Computed values

| Compound | Space group | Case | Method | Result |
|---|---|---|---|---|
| LuPt2Al | Fm-3m, no. 225 | - | HSE | frequency of the lowest Γ-point optical mode (negative values denote imaginary frequencies) 59.09 cm⁻¹ |
| WGa2OF5 | I4mm, no. 107 | - | PET-OMat-S (machine-learned potential) | frequency of the lowest Γ-point optical mode (negative values denote imaginary frequencies) -69.46 cm⁻¹ |
| LaRhSiP | P4/nmm, no. 129 | - | GGA-PBEsol | frequency of the lowest Γ-point optical mode (negative values denote imaginary frequencies) 68.63 cm⁻¹ |
| CO2 | Pbcn | at 1.5 GPa | DFT-LDA | frequency of the lowest Γ-point optical mode (negative values denote imaginary frequencies) 42.87 cm⁻¹ |
| MgCd2HgS4 | I-42m, no. 121 | - | GGA-PBEsol | frequency of the lowest Γ-point optical mode (negative values denote imaginary frequencies) 41.25 cm⁻¹; lowest photon energy hν with α ≥ 10 μm⁻¹ 2.609 eV; R(589 nm) 22.36 %; RI at 589 nm 2.760; 589 nm extinction coefficient 0.284; RI at 193 nm 2.112 |
| Cd4HgSTe4 | Cm, no. 8 | - | Stillinger-Weber (force field) | frequency of the lowest Γ-point optical mode (negative values denote imaginary frequencies) 49.74 cm⁻¹ |
| ordered InP0.5As0.5 | P-4m2, no. 115 | - | PBEsol+D3(BJ) | frequency of the lowest Γ-point optical mode (negative values denote imaginary frequencies) 52.45 cm⁻¹ |
| TiCoCuNi | F-43m | - | HSE | frequency of the lowest Γ-point optical mode (negative values denote imaginary frequencies) 147.1 cm⁻¹ |
| Y2Pd6Al | C2/m, no. 12 | - | MACE-MPA-0 (machine-learned potential) | frequency of the lowest Γ-point optical mode (negative values denote imaginary frequencies) 45.60 cm⁻¹ |
| LiVPtZn | F-43m, no. 216 | - | GGA-PBEsol | frequency of the lowest Γ-point optical mode (negative values denote imaginary frequencies) 191.8 cm⁻¹ |
| NbIrCo | P63/mmc | - | SevenNet-l3i5 (machine-learned potential) | frequency of the lowest Γ-point optical mode (negative values denote imaginary frequencies) -36.82 cm⁻¹ |
| CoAg6 | R-3m, no. 166 | - | EAM (force field) | frequency of the lowest Γ-point optical mode (negative values denote imaginary frequencies) 60.89 cm⁻¹ |